With ωB97X-D3(BJ), we obtain for the gas-phase oxidative addition WCp2 + HI → WHCp2I an I–H distance in the product (broken bond) of 2.97 Å, a Mayer's bond order for the ruptured iodine-hydrogen bond in the reaction product of 0.00, a length of the newly formed W–I bond in the product of 2.77 Å, a Mayer bond index for the W-I bond formed in the product of 0.82, a length of the newly formed W–H bond in the product of 1.69 Å and a Mayer bond index for the W-H bond formed in the product of 0.88.